HSE06@PBE run on wurtzite AlSb (P6₃mc, No. 186), (11-20)-plane biaxial strain: +0.5% finished: theoretical band gap = 1.57 eV; vs experimental value: unstrained AlSb (zincblende, F-43m): band gap = 1.65 eV